- MgSn2Br6 (P-31m): PBEsol+D3(BJ) (remark: doubtful: it includes the strain energy of another functional's geometry) ΔHf -1.3 eV atom⁻¹
- ZrSSe, 2D form, 180°-twisted bilayer, Se-on-Zr stacking: HSE06 hybrid DFT calculated electronic band gap 1.2 eV
- MgCuSn (F-43m): PET-OMat-S (machine-learned potential) ΔHf -0.2 eV atom⁻¹
- WMoSe₂Te₂ (P3m1, trigonal): PBE+D3(BJ) cell volume per atom 22 Å³ per atom
- Eu₂STe (P4/mmm, tetragonal): LDA (VWN) D(E) averaged from about 0.4 eV below to about 0.4 eV above EF 0.889 states/eV per atom, spin polarization near EF 79.94 %, largest local magnetic moment (spin contribution) 6.772 μ_B
- tin diselenide (SnSe₂), 2D form, bilayer, 0° twist, Se atop Se: rev-vdW-DF2 electron affinity 5.5 eV
- Bi3N4, sheet: PBE+D3(BJ) WF 6.3 eV
- Si₃Ge₃Sn₂ (Pm, monoclinic), superlattice with a 1 + 1 repeat: DFT (PBEsol) cell volume per atom 24 Å³ per atom
- AsSbSe₂Te, 2D form, 180°-twisted bilayer, Se-on-Te stacking: PBEsol+D3(BJ) (remark: doubtful) ionization potential (IP) 5.3 eV
- Sc₂NbVSi₄ (Pm, monoclinic), superlattice with a 1 + 1 repeat: DFT (PBE) D_calc 4.469 g/cm^3, avg. NN distance rNN 2.517 Å, a-axis length 5.124 Å, lattice parameter b 3.653 Å, lattice parameter c 6.870 Å, cell angle beta (conventional cell) 90.40 °
- Ni₄SiGe₃ (Pm, monoclinic): DFT (PBE) avg. distance from Ni to its 10 NNs 2.565 Å
- Pb₄C₂SiGe (Pm, monoclinic), superlattice with a 1 + 1 repeat: PET-MAD-S 1.6 (machine-learned potential) bulk modulus B0 55 GPa